First-principles data

clean β-Si3N4(0001) surface, surface Si atom (bonded to 4 N; 0.6 Å below the adsorbate-free surface's top heavy atom) beside reacted MoF6 (split into F3Mo (on N) and 3 × F (on Si)), at a coverage of 0.67/nm² | PBEsol ΔSCF on r²SCAN+rVV10 geometries (remark: its lab check passed, but had no case like this; the surface is metastable, as it has a lower form; other products may be lower) | Si 2p3/2 core-level binding energy (CLBE, from the surface's pre-adsorption vacuum level, aligned to one measured peak) 107.49 eV | Si 2p3/2 relative binding energy (substrate line set to zero) 0.76 eV